First-principles data

Crystal  Symmetry  Case  Functional  Remark  Result
sinoite (disilicon dinitride oxide)  -  substitutional vanadium impurity at the Si site, most favourable atomic arrangement for each defect charge  r2SCAN  not checked against measurements  relaxation volume ΔV_rel of the -1 charge state, Fermi energy at the valence band edge 12.6 Å^3; relaxation volume in charge state -1 with the Fermi level at the conduction band minimum 1.9 Å^3
beta-gallium(III) oxide  -  Li_Ga–S_O complex, most favourable atomic arrangement for each defect charge  r2SCAN  not checked against measurements  relaxation volume in charge state 0 7.5 Å^3; slope of the defect formation energy versus biaxial strain in the (001) plane (tensile positive) for charge state 0 -79 meV/%; ∂E_form/∂ε for [100] uniaxial loading with free lateral relaxation, tensile strain positive, charge 0 -48 meV/%
wurtzite AlN  P63mc  C on N's site next to Sc on Al's site, in its lowest form at each charge  HSE06  not checked against measurements  relaxation volume in charge state 0 10.2 Å^3; slope of the defect formation energy versus biaxial strain in the (001) plane (tensile positive) for charge state 0 -306 meV/%; ∂E_form/∂ε for [100] uniaxial loading with free lateral relaxation, tensile strain positive, charge 0 -109 meV/%
polar orthorhombic hafnia  No. 29  Al_Hf–Ti_Hf complex, most favourable atomic arrangement for each defect charge  HSE06  not checked against measurements  relaxation volume ΔV_rel of the -1 charge state, Fermi energy at the valence band edge -4.2 Å^3; relaxation volume in charge state -1 with the Fermi level at the conduction band minimum -5.7 Å^3; ∂E^f/∂ε_biax, (001) plane, tensile ε > 0, q = -1, E_F = VBM 84 meV/%; formation energy strain slope, uniaxial tension ∥ [100], q = -1, E_F − E_VBM = 0 -37 meV/%
3C-SiC  F-43m  C on Si's site next to C on Si's site, in its lowest form at each charge  r2SCAN  not checked against measurements  relaxation volume ΔV_rel of the +1 charge state, Fermi energy at the valence band edge -15.4 Å^3; relaxation volume in charge state +1 with the Fermi level at the conduction band minimum -15.9 Å^3; (dE_f/dε_∥)_min over orientations, (001) biaxial strain, tension positive, q = +1, E_F = E_VBM 254 meV/%; upper bound over defect orientations of the formation energy change per unit tensile biaxial strain in the (001) plane, charge +1, Fermi level at VBM 316 meV/%; dE_f/dε for uniaxial stress ∥ [110] (ε > 0 in tension, q = +1, E_F = E_VBM, min. over orientations) 73 meV/%; upper limit over orientations of the formation energy vs. tensile strain slope, uniaxial stress along [110], charge +1, Fermi energy at the valence band edge 217 meV/%
diamond (carbon)  -  Cr_C, most favourable atomic arrangement for each defect charge  HSE06  -  relaxation volume ΔV_rel of the -1 charge state, Fermi energy at the valence band edge 10.1 Å^3; relaxation volume in charge state -1 with the Fermi level at the conduction band minimum 9.2 Å^3; (dE_f/dε_∥)_min over orientations, (001) biaxial strain, tension positive, q = -1, E_F = E_VBM -546 meV/%; upper bound over defect orientations of the formation energy change per unit tensile biaxial strain in the (001) plane, charge -1, Fermi level at VBM -470 meV/%; dE_f/dε for uniaxial stress ∥ [110] (ε > 0 in tension, q = -1, E_F = E_VBM, min. over orientations) -270 meV/%; upper limit over orientations of the formation energy vs. tensile strain slope, uniaxial stress along [110], charge -1, Fermi energy at the valence band edge -233 meV/%
zinc-blende gallium(III) phosphide  No. 216  Ta_Ga, most favourable atomic arrangement for each defect charge  DD-r2SCAN  the spin is unsure; not checked against measurements  relaxation volume ΔV_rel of the -1 charge state, Fermi energy at the valence band edge 6.1 Å^3; relaxation volume in charge state -1 with the Fermi level at the conduction band minimum 8.9 Å^3; (dE_f/dε_∥)_min over orientations, (001) biaxial strain, tension positive, q = -1, E_F = E_VBM -56 meV/%; upper bound over defect orientations of the formation energy change per unit tensile biaxial strain in the (001) plane, charge -1, Fermi level at VBM -7 meV/%; dE_f/dε for uniaxial stress ∥ [110] (ε > 0 in tension, q = -1, E_F = E_VBM, min. over orientations) -27 meV/%; upper limit over orientations of the formation energy vs. tensile strain slope, uniaxial stress along [110], charge -1, Fermi energy at the valence band edge -3 meV/%
ordered Hf₀.₅Zr₀.₅O₂  No. 7  F_O–La_Hf complex, alloy with ordered site occupancies, energetically preferred defect structure taken separately for each charge  DD-r2SCAN  not checked against measurements  relaxation volume ΔV_rel of the -1 charge state, Fermi energy at the valence band edge 16.6 Å^3; relaxation volume in charge state -1 with the Fermi level at the conduction band minimum 14.5 Å^3